Calculated properties

r²SCAN on HSE06 geometries run on α-Al2O3 [R-3c, rhombohedral], N-C pair (N(O)–C(Al)), charge +1, spin 1/2, about C1 symmetry, nucleus: Al with 5 O at 1.84 to 1.97 Å and 1 N at 2.05 Å, 2.05 Å from the atom with the most spin (remark: this charge is never the stable one) finished: ²⁷Al quadrupolar coupling constant = 3.89 MHz, Voronoi atomic spin population ρ = 0.000 electrons
DD-PBE0 on HSE06 geometries run on AlN, Si at the N position, charge +1, spin 1, about Cs symmetry, nucleus: Al with 4 N at 1.86 to 2.27 Å and 1 Si at 2.41 Å, 2.41 Å from the atom with the most spin finished: ²⁷Al quadrupolar coupling constant = 15.2 MHz, Voronoi atomic spin population ρ = 0.111 electrons